N vacancy near the interface of SiO2 on polar Al0.25Ga0.75N surfaces, in Al0.25Ga0.75N, 3.2 Å from interface 2 (Al0.25Ga0.75N (000-1), N face, against SiO2), 2 Al + 2 Ga neighbours / hybrid DFT (HSE06) (remark: one site in one model; includes a wider rearrangement of the stack; not converged with the cell's size; this method missed its lab check) / transition level above valence band of Al0.25Ga0.75N (+2/+1): 1.34 eV / transition level below conduction band of Al0.25Ga0.75N (+2/+1): 2.38 eV / transition level above valence band of amorphous SiO2 (+2/+1): 2.26 eV / transition level below conduction band of amorphous SiO2 (+2/+1): 5.22 eV / transition level above valence band of Al0.25Ga0.75N (+1/0): 3.62 eV / transition level below conduction band of Al0.25Ga0.75N (+1/0): 0.10 eV
nitrogen dangling bond with two Si neighbours and one Ga neighbour plus an added H atom, near the interface of Si3N4 grown on the polar faces of Al0.25Ga0.75N, Al0.25Ga0.75N(0001) metal face/a-Si3N4 interface 1, 1.1 Å into the Si3N4 / HISS (remark: one site in one model; a metastable level in HSE06; a lower structure may be missing; the carrier is trapped on other atoms nearby; the same calculation in HSE06 missed its lab check) / transition level above valence band of Al0.25Ga0.75N (+1/0): 1.11 eV
Ga dangling bond (backed by three N) with added NH2 near the interface of Al2O3 on Al0.25Ga0.75N(0001), depth 0.8 Å in the Al0.25Ga0.75N, Ga-polar (0001) face against Al2O3, interface 1 / DFT (r2SCAN) (remark: one site in one model; the glass itself may hold the carrier; a lower structure may be missing; the passivant also bonds to other atoms; its depth differs with its charge; the same calculation in HSE06 missed its lab check) / transition level above valence band of Al0.25Ga0.75N (+2/0): 0.07 eV